Computed values

tetragonal Ba3SiO5 in #140
functional: HSE06
reaction energy for sulfidation by H2S: -1.72 eV per H₂S